Calculated properties

Task: estimate the r2SCAN+rVV10 result for KSi2O4Cl [R-3m].
Answer: energy of formation -2.79 eV/atom